DFT results

Formula, Symmetry, Method, Remark, ΔEf [eV per atom]
Au1 Br4 Na1 Rb1, "Pmmm, no. 47", MACE-MPA-0 (machine-learned potential), -, -1.15
Au1 Bi1 Sr1, "R3m, no. 160", HSE06, doubtful: it includes the strain energy of another functional's geometry, -0.76
Be1 Pb1 Se3 Sn1, "P21/m, no. 11", SOGGA, -, -0.47
Cd5 Sc4 Zr1, "P4/mmm, no. 123", rev-vdW-DF2, doubtful: it includes the strain energy of another functional's geometry, -0.27
K2CuCoH6, P-3m1, HSE06, -, -0.24
Ga6 N1 Sb5, "P3m1, no. 156", r2SCAN, -, -0.03
Li7 Rh1, "Fm-3m, no. 225", RPA@r2SCAN, doubtful: it includes the strain energy of another functional's geometry, 0.01
Ga1 In3 P2 Sb2, "Amm2, no. 38", r2SCAN, -, -0.24
Bi1 Pt1 Se1, "Pmn21, no. 31", rSCAN, doubtful: it includes the strain energy of another functional's geometry, -0.36
Al3B4N5As2, Imm2, mBEEF, -, -0.61
In5BP4Sb2, Pm, BEEF-vdW, -, -0.04
Hf1 Se4 Ta2, "C2/m, no. 12", PBEsol, -, -0.90
Zr3Mo3Ge2Si, P-62m, MACE-MPA-0 (machine-learned potential), -, -0.68
MnFe3Ni8, Fmmm, MACE-MPA-0 (machine-learned potential), -, -0.06
Ba8Cu3Ag3Zn2, P1, r2SCAN, -, -0.13
Hf1 Mg1 N1 Sn1, "Cmcm, no. 63", r2SCAN+rVV10, -, -0.16